DFT results

formula & space group & system & theory & result \\
\hline
orthorhombic In$_{2}$TiO$_{5}$ & Pnma, #62 & - & Boltzmann equation in r²SCAN & fractional contribution of intermode tunnelling to κ$_{ph}$ at T = 300 K from the phonon Boltzmann equation in r2SCAN 15.29 %; κ$_{L}$ anisotropy (max/min) at 300 K from the r²SCAN phonon BTE 1.31; lowest principal lattice thermal conductivity at 300 K from the phonon Boltzmann equation with r2SCAN force constants 4.49 W/m-K; mean relative phonon linewidth at 300 K (BTE, r2SCAN) 3.48 %; isotropic average of the lattice thermal conductivity at 300 K at the r2SCAN level 5.23 W/m-K \\
matsubaraite (Sr$_{4}$Ti$_{5}$Si$_{4}$O$_{22}$) & C2/m, #12 & - & HSE06, on the structure from r²SCAN, of the electrons alone, at long wavelengths & refractive index from the HSE06 hybrid functional 1.927; optical birefringence from the HSE06 hybrid functional 0.154 \\
hexagonal ordered Hf$_{0.25}$Zr$_{0.75}$ & P6$_{3}$/mmc, #194 & - & DFT (PBEsol) & modulus of rigidity (G) 39 GPa; E-modulus 105 GPa \\
orthorhombic ordered Hf$_{0.125}$Zr$_{0.875}$ & Immm, #71 & - & DFT (r2SCAN) & ρ 7.34 g/cc; energy relative to the most stable decomposition products 36 meV/atom; energy of cohesion 5.75 eV/atom; DOS at the Fermi level 1.01 per eV per atom \\
monoclinic Sc$_{5}$HfN$_{5}$ & C2/m, #12 & - & DFT (r2SCAN) & modulus of rigidity (G) 146 GPa; E-modulus 350 GPa \\
hexagonal ordered Ga$_{0.5}$Al$_{0.5}$Se & P-6m2, #187 & - & r²SCAN+rVV10 & bulk elastic modulus 31 GPa \\
hexagonal Rb$_{2}$Te$_{2}$ & P-62m, #189 & - & r²SCAN+D3 & bulk elastic modulus 14 GPa \\
tetragonal YCu$_{2}$Si$_{2}$ & I4/mmm, #139 & - & DFT (PBEsol) & modulus of rigidity (G) 80 GPa; E-modulus 198 GPa \\
tetragonal AgGaSnSe$_{4}$ & I-4, #82 & - & DFT (r2SCAN) & modulus of rigidity (G) 15 GPa; E-modulus 40 GPa \\
monoclinic ordered Sc$_{0.25}$In$_{0.75}$N & Cm, #8 & - & hybrid DFT (HSE06) & theoretical lowest direct bandgap 1.70 eV \\
monoclinic Mg$_{2}$Ge$_{3}$O$_{8}$ & C2/m, #12 & temperature: 300 & DFT (r2SCAN) & c-axis lattice thermal conductivity at 300 K from the Boltzmann transport equation with r2SCAN 19.70 W/m-K \\
tetragonal Ca$_{4}$LaTe$_{5}$ & I4/mmm, #139 & - & DFT (r2SCAN) & modulus of rigidity (G) 27 GPa; E-modulus 67 GPa \\